Calculated properties

## Ru(0001) with one fcc-bound H atom per top-layer Ru atom, surface Ru atom (bonded to 2 H and 9 Ru, and to Al of the adsorbate; level with the adsorbate-free surface's top heavy atom; one of 2 alike) beside reacted AlMe2(OiPr) (split into C4H10AlO (on Ru) and CH4 (with H from the slab, with no bond to the surface)), coverage = 0.99/nm2
r²SCAN ΔSCF on r²SCAN+rVV10 geometries results
remark: its lab check passed, but had no case like this; other products may be lower
Ru 3d5/2 core-electron binding energy (CEBE) from EF on a scale anchored to one measured line: 279.66 eV
Ru 3d5/2 binding energy shift relative to the substrate peak: -0.33 eV
initial-state contribution to the Ru 3d5/2 core-level shift relative to the substrate peak: -0.34 eV
Ru 3d5/2 XPS shift due to final-state effects, measured from the substrate's own peak: 0.01 eV

## pristine RuAl (110) facet, surface Ru atom (bonded to 6 Al and 4 Ru, and to N of the adsorbate; 0.3 Å above the adsorbate-free surface's top heavy atom) beside intact adsorbed NO, coverage = 1.00/nm2
PBEsol ΔSCF on r²SCAN+rVV10 geometries results
remark: its lab check passed, but had no case like this; its calibration, in a metal, may not carry over; at best metastable, as a reacted form is lower
Ru 3d5/2 core-electron binding energy (CEBE) from EF on a scale anchored to one measured line: 279.83 eV